[PBEsol] Cd2Sc2O5 in R3m: cell volume per atom = 13.8 Å3/atom
[MACE-MPA-0 (machine-learned potential)] WTaRh6 in P-6m2: cell volume per atom = 14.6 Å3/atom